When TaCl5 adsorption on GaN(0001) covered by OH on 0.75 and H2O on 0.25 of the top Ga atoms (0.95 intact molecules per nm²) is calculated with HSE06-D3//r²SCAN+rVV10 (remark: not checked against measurements; the slab has an unscreened polarization field; the surface is metastable, as it has a lower form; a bond of the surface opens), the adsorbate binding energy E_b (more negative = stronger binding) is -2.14 eV.
When N2H4/Ru(0001) precovered with tmm at a density of 2.9 nm⁻² (1.02 nm² cell, tmm: trimethylenemethane) is calculated with RPBE//rev-vdW-DF2 (remark: the same calculation in rev-vdW-DF2 missed its lab check on clean surfaces), the adsorption energy ΔE_ads (exothermic negative) is 0.78 eV and the ΔΔE_ads vs. clean surface (positive = weaker binding) is 1.57 eV.